DFT results

(101)-oriented alpha-cristobalite SiO2 with a silanol number of 4.9 OH/nm2 (all single silanols), reaction O-Ta(NtBu)(NMe2)2* + NH3 → O-Ta(NtBu)(NH2)(NMe2)* + HNMe2 (co-reactant's ligand exchange; following O-H* + Ta(NtBu)(NMe2)3 → O-Ta(NtBu)(NMe2)2* + HNMe2; the grafted Ta is bonded to one O of the surface), 1.63 nm² cell / r²SCAN+rVV10 / saddle-point distance R(H···N) of the bond formed in the reaction: 1.33 Å / saddle-point distance R(Ta···N) of the bond formed in the reaction: 2.24 Å / saddle-point distance R(N···H) of the bond broken in the reaction: 1.26 Å / saddle-point distance R(Ta···N) of the bond broken in the reaction: 2.20 Å / saddle-point imaginary-mode frequency (lower bound): 1179 cm-1